crystal  symmetry  method  result
ZnRu₄Ti₅  P4/mmm  r2SCAN meta-GGA  Re εr at 633 nm wavelength 18; imaginary part of the dielectric constant at a wavelength of 633 nm 35
Ni₇HfAs₂  I4/mmm  r2SCAN meta-GGA  DOS at EF 0.38 per eV per atom
V₂PdSe₂S₄  C2/m  r2SCAN+rVV10  interband ε2 at 3 eV 15; interband ε2 at 5 eV 7.8
RuMnLaC₂  I4̄m2  r2SCAN meta-GGA  magnetization 0.40 T; spin polarization at the Fermi level -26 %
Rh₂Y  P6₃/mmc  r2SCAN meta-GGA  per-atom electron population of the occupied Y(4d) states 2.0; occupied Y 4d band center relative to the Fermi level -2.61 eV; per-atom electron population of the occupied Rh(4d) states 8.3; occupied Rh 4d band center relative to the Fermi level -2.76 eV
ScYLi₂Te₄  P2/m  r2SCAN shifted to the HSE06 gap+SOC  theoretical absorption onset relative to the band gap 0.79 eV; direct-transition absorption onset at α = 10 × 10⁴ cm⁻¹ 2.28 eV; α_dir(589 nm) 5.8 per μm; photovoltaic efficiency limit of a 0.5 μm film from direct optical transitions 14.9 %
Mn₃SnP₆O₂₄  P1  r2SCAN+U  C44 67.5 GPa; C55 68.5 GPa; C66 56.0 GPa; C14 6.6 GPa; C15 -0.6 GPa; C16 2.4 GPa
Ba₄NaB₃N₆  Im3̄m  r2SCAN meta-GGA  highest nuclear quadrupole resonance frequency of nitrogen 0.150 MHz